a-SiO2 slab with a surface OH concentration of 4.1 per nm², reaction O-H* + O-Ti(C5Me5)(OMe)2* → (O)2Ti(C5Me5)(OMe)* + MeOH (later ligand exchange; following O-H* + Ti(C5Me5)(OMe)3 → O-Ti(C5Me5)(OMe)2* + MeOH; the grafted Ti is bonded to one O of the surface), 1.45 nm² cell
functional: r²SCAN+rVV10
remark: one patch of a glass that a learned potential made
E_HOMO (slab, vs. vacuum, before reaction): -5.58 eV
vacuum-referenced LUMO level of the slab prior to the reaction: -2.23 eV
change in the supercell dipole moment along the outward surface normal from the pre-reaction surface to the TS: 0.13 e Å
transition-state Hirshfeld charge of the reacting hydrogen atom: 0.09 e

amorphous Ga-Zn oxide (Ga:Zn = 1:5), Zn atom (bonded to 5 O; 3.25 Å from the defect) at an O vacancy with one H 2.3 Å away (charge -1; as H on metal; the missing O was bonded to 1 Ga and 3 Zn; the metals nearest to the vacant site are Zn at 1.3 Å, Ga at 1.5 Å, Zn at 2.0 Å, Zn at 2.4 Å and Zn at 3.5 Å)
functional: LAK on r²SCAN geometries
remark: such values missed their lab check; a learned potential made the glass; metals trap two of the electrons, and in HSE06 such forms are almost never as stable as charge +1
⁶⁷Zn quadrupole coupling C_Q (eQV_zz/h): -13.5 MHz

O vacancy whose neighbors include 2 N in place of 2 O, near the interface of a-HfO2 on a-In2O3, 2.4 Å into the amorphous In2O3 from interface 1
functional: TASK
remark: one site in one model; the glass itself may hold the carrier; the defect moves or rebonds away from this site; an unsure charge correction; the same calculation in HSE06 missed its lab check
+6/+5 trap level above the valence band edge of amorphous In2O3: 0.57 eV

a-In-Zn-O (cation ratio In:Zn = 1:5), H atom (neighbours Zn at 1.63 Å (which has 3 O), In at 2.09 Å (4 O); nearest O at 2.82 and 2.85 Å) at an O vacancy holding two H (charge 0; as two H on metals; the missing O was bonded to 2 In and 2 Zn; nearest metals Zn at 2.1 Å, Zn at 2.1 Å, In at 2.2 Å, In at 2.8 Å and Zn at 3.2 Å)
functional: r²SCAN
remark: such values missed their lab check, which had only other elements; a learned potential made the glass
C_Q(²H): 0.058 MHz
quadrupolar asymmetry parameter η_Q: 0.25

bare Pd(111) surface, surface Pd atom (bonded to 9 Pd, and to Cl of the adsorbate; 0.1 Å above the adsorbate-free surface's top heavy atom; one of 6 alike) beside the adsorbed product of the step TiCl4 → TiCl3* + Cl*, coverage 0.95 per nm²
functional: r²SCAN+rVV10
remark: the product may have lower forms
smallest bonded Pd–Pd distance: 2.73 angstrom
maximum Pd–Pd bond length: 2.82 angstrom
distance from surface Pd to the bonded Cl atom of the adsorbate: 2.65 angstrom

monoclinic ZrO2 [P21/c], Si on Zr's site next to Si on Zr's site, charge 0, C1 symmetry, local vibrational mode: the 3rd highest of 3
functional: RPBE at r²SCAN's lattice
remark: its lab check passed, but had no case like this
harmonic vibrational frequency (72-site supercell, single k-point): 833 1/cm

ZrC [Fm-3m], Mn migration by the vacancy mechanism, on Zr's site, paired with a vacancy of Zr
functional: optB86b-vdW on r²SCAN geometries
remark: not checked against measurements; a lower path may be missing; activation energies built on it missed their lab check
migration energy for three-dimensional diffusion: 4.47 eV
highest saddle-point energy for solute jumps, relative to the most stable solute–vacancy pair: 4.37 eV

RhH(CO)3 + HBr → RhH2Br(CO)3 (gas phase, oxidative addition)
functional: transition-state theory with Eckart tunneling on ωB97M-V//ωB97X-D3(BJ)
remark: this method missed its lab check on rates; may be far slower at low pressure
log10 k_HPL at 100 °C (k in cm³/molecule/s): -15.9
log10 k_HPL at 200 °C (k in cm³/molecule/s): -15.3
log10 k_HPL at 300 °C (k in cm³/molecule/s): -15.0
log10 k_HPL at 400 °C (k in cm³/molecule/s): -14.7

a-Ga-Zn-O (cation ratio Ga:Zn = 2:1), Ga atom (bonded to 4 O; to 5 O without the defect; 3.35 Å from the defect) at interstitial H (charge +1; as a hydroxyl; nearest metals Ga at 2.3 Å, Ga at 2.4 Å, Ga at 2.6 Å, Ga at 3.3 Å and Ga at 3.3 Å)
functional: LAK on r²SCAN geometries
remark: such values missed their lab check; a learned potential made the glass; the sign means little, as η is near 1
⁷¹Ga quadrupolar coupling constant C_Q: -19.7 MHz

a-In-Ga-O (cation ratio In:Ga = 1:2), O atom (bonded to 3 Ga at 1.80 to 2.22 Å), defect-free, quenched sample 3
functional: LAK on r²SCAN geometries
remark: such values missed their lab check; a learned potential made the glass
¹⁷O quadrupole coupling constant (C_Q): 4.77 MHz

amorphous In-Ga-Zn oxide (In:Ga:Zn = 2:1:3), O atom (bonded to 1 In and 3 Zn; 3.07 Å from the defect) at an O vacancy holding two H (charge +2; as one H on metal and a hydroxyl; the missing O was bonded to 3 In and 1 Zn; nearest metals In at 2.0 Å, Zn at 2.3 Å, In at 2.4 Å, In at 2.8 Å and Zn at 2.8 Å)
functional: LAK on r²SCAN geometries
remark: such values missed their lab check; a learned potential made the glass
¹⁷O quadrupole coupling constant (C_Q): 1.94 MHz

a-InGaZnO (In:Ga:Zn = 10:1:1), O atom (bonded to 4 In at 2.18 to 2.26 Å), defect-free, quenched sample 5
functional: LAK on r²SCAN geometries
remark: such values missed their lab check; a learned potential made the glass
¹⁷O quadrupole coupling constant (C_Q): 2.85 MHz